Ca16Mg12Al (Cm) by r2SCAN -> occupation n_3p per Al atom 3.7, aluminum 3p band centre (filled states only, Fermi level at zero) -1.42 eV
La2NiIr3Ga4 (P-4m2) by r2SCAN -> plasma energy 3.94 eV, rms band velocity at the Fermi level 4.52 ×10⁵ m/s, ρ0λ product 14.8 ×10⁻¹⁶ Ω m², ωp,min 2.87 eV, plasma frequency along the direction where it is highest 4.38 eV, resistivity × MFP along the best axis 11.8 ×10⁻¹⁶ Ω m²